compound	space group	system	method	remark	result
Ba$_{3}$Au$_{3}$P$_{2}$	#63	-	r²SCAN+rVV10	-	DOS(E$_{F}$) 0.31 per eV per atom
SrBi$_{2}$B$_{4}$O$_{10}$	#2	-	r²SCAN shifted to the HSE06 gap+SOC	-	RI (λ = 589 nm, close to the ac-plane normal) 1.92; index of refraction at 589 nm along a principal axis tilted 37° from a 1.98; RI at 589 nm (18° from the c axis) 2.00
Na$_{2}$CrSbTe$_{4}$	#10	Sb-121 Mossbauer data	r²SCAN+rVV10	-	isomeric shift of Sb referred to InSb -6.94 mm/s; Sb Mössbauer quadrupole coupling constant e²qQ -1.16 mm/s; V$_{zz}$(Sb) 2.64 ×10²¹ V/m²; η of the EFG at Sb 0.17
Ba2ZnS2F2	P-4m2	-	HSE06	-	calculated VBM–CBM gap 3.30 eV
ZnCoRhO$_{4}$	#74	-	r²SCAN+U shifted to the HSE06 gap	-	calculated absorption onset relative to the band gap 0.39 eV; direct absorption onset at α = 10 μm⁻¹ 3.11 eV; α$_{direct}$ at λ = 589 nm 0.00 per μm; ideal solar cell efficiency η (thickness L = 0.5 μm, direct absorption) 5.3 %
Rb$_{3}$Mg$_{2}$PuCl$_{9}$	#164	-	r²SCAN+rVV10	-	calculated direct gap E$_{g}$^dir 0.31 eV; calculated band gap with SOC 0.00 eV
Ti$_{3}$PdO	#63	-	r2SCAN	-	number of 3d electrons per titanium atom in filled states 2.8; normalized first moment of the occupied Ti 3d projected density of states about E$_{F}$ -1.90 eV; number of 4d electrons per palladium atom in filled states 9.1; normalized first moment of the occupied Pd 4d projected density of states about E$_{F}$ -4.13 eV; number of 2p electrons per oxygen atom in filled states 4.9; normalized first moment of the occupied O 2p projected density of states about E$_{F}$ -7.74 eV
SrLaCu10	Pmmm	-	r2SCAN	-	CIELAB lightness 80; CIE a* 3; CIELAB b* 6; C* value in CIELAB color space 7
Ag$_{3}$MnBr$_{6}$Cl$_{2}$	#12	-	r²SCAN+U+rVV10	-	number of 3p electrons per chlorine atom in filled states 5.5; normalized first moment of the occupied Cl 3p projected density of states about E$_{F}$ -2.24 eV
Cs$_{3}$RbCd$_{2}$H$_{8}$	#164	-	r2SCAN	-	formation energy -0.23 eV/atom
La$_{2}$CoAgN	#123	-	r2SCAN	-	formation energy -0.63 eV/atom
Ni3AuC	Pm-3m	-	r2SCAN	-	unsigned on-site spin magnetic moment (Ni, w/ SOC) 0.27 Bohr magnetons; total spin moment M$_{spin}$ with spin–orbit coupling (SOC) 0.93 μB per formula unit
Li$_{5}$NpO$_{6}$	#12	-	r²SCAN shifted to the HSE06 gap	-	direct absorption onset at α = 1 μm⁻¹ 3.03 eV; calculated absorption onset relative to the band gap 0.08 eV; direct absorption onset at α = 10 μm⁻¹ 4.13 eV; α$_{direct}$ at λ = 589 nm 0.00 per μm; ideal solar cell efficiency η (thickness L = 0.5 μm, direct absorption) 3.9 %
Sc$_{4}$BiSbN	#63	-	r2SCAN	metallic, and in good metals electrons carry most of the heat	bulk-to-shear modulus ratio 1.97; longitudinal sound velocity 4.88 km/s; transverse sound velocity 2.68 km/s; average sound speed v$_{avg}$ 2.99 km/s; Debye temp. 325 K; minimum lattice thermal conductivity 0.76 W/m·K
Na2RhTeO6	R3	-	r2SCAN	-	average volume per atom 12.5 Å3/atom
Sr$_{2}$Pd$_{5}$Sb$_{2}$	#123	-	r2SCAN	-	number of 4d electrons per palladium atom in filled states 9.5; normalized first moment of the occupied Pd 4d projected density of states about E$_{F}$ -2.76 eV; number of 5s electrons per antimony atom in filled states 1.6; normalized first moment of the occupied Sb 5s projected density of states about E$_{F}$ -10.05 eV; number of 5p electrons per antimony atom in filled states 3.7; normalized first moment of the occupied Sb 5p projected density of states about E$_{F}$ -3.50 eV